{"compound": "near-interface oxygen vacancy in a-Al2O3/a-InGa3Zn2O8", "system": "d = 6.5 Å from interface 2 into a-InGa3Zn2O8, first shell 1 Ga / 2 In / 1 Zn", "method": "HSE06", "remark": "one site in one model; one charge is only metastable; the glass itself may hold the carrier; a nearby site is lower; a lower state of another sort isn't counted; not converged with the cell's size; a lower structure may be missing; this method missed its lab check", "Fermi level above the amorphous InGa3Zn2O8 VBM at which charge states +2 and +1 have equal formation energy [eV]": 3.46, "E_CBM(a-InGa3Zn2O8) − ε(+2/+1) [eV]": -0.60, "Fermi level above the amorphous Al2O3 VBM at which charge states +2 and +1 have equal formation energy [eV]": 3.05, "E_CBM(a-Al2O3) − ε(+2/+1) [eV]": 2.39}
{"compound": "V_O + N near the interface of a-HfO2 on a-InGa3Zn2O8", "system": "0.1 Å from interface 2 on the amorphous HfO2 side", "method": "r2SCAN", "remark": "one site in one model; the glass itself may hold the carrier; includes a wider rearrangement of the stack; its depth differs with its charge; the same calculation in HSE06 missed its lab check", "Fermi level above the amorphous InGa3Zn2O8 VBM at which charge states +4 and +1 have equal formation energy [eV]": 1.09}